Simulation summary

LDA gives SbO(PO₄) in C2/c a density of 4.53 g/cm³. r2SCAN+rVV10 predicts that Heusler YPd₂Bi has a density of 10.52 g/cm³, an energy above competing phases of 95 meV/atom, a cohesive energy of 4.72 eV/atom and a states at Fermi level of 0.27 per eV per atom. PBE gives RuIn₂ in Fm-3m a density of 8.42 g/cm³, an energy above competing phases of 253 meV/atom, a cohesive energy of 3.67 eV/atom and a states at Fermi level of 0.56 per eV per atom. r2SCAN+rVV10 gives ordered LaSb₀.₂As₀.₈ in P4/nmm a density of 6.07 g/cm³, an energy above competing phases of 20 meV/atom, a cohesive energy of 5.37 eV/atom and a states at Fermi level of 0.05 per eV per atom. r2SCAN predicts that CaIr₃P₂ in Imma has a density of 11.82 g/cm³, a cohesive energy of 5.76 eV/atom and a states at Fermi level of 0.356 per eV per atom. PBE predicts that LiTiO₂ in I4₁/amd has a density of 4.10 g/cm³, an energy above competing phases of -24 meV/atom, a cohesive energy of 5.92 eV/atom and a states at Fermi level of 0.31 per eV per atom. When LiTiO2 (Fm-3m) is measured, the density is 3.8 g/cm³ (powder, cubic, disordered Li and Ti). r2SCAN predicts that CaNi₂ in P6/mmm has a density of 4.92 g/cm³, an energy above competing phases of 112 meV/atom, a cohesive energy of 3.81 eV/atom and a states at Fermi level of 0.74 per eV per atom. r2SCAN predicts that HfSn(PO₄)₂ in C2/c has a density of 4.42 g/cm³, an energy above competing phases of 21 meV/atom and a cohesive energy of 5.89 eV/atom.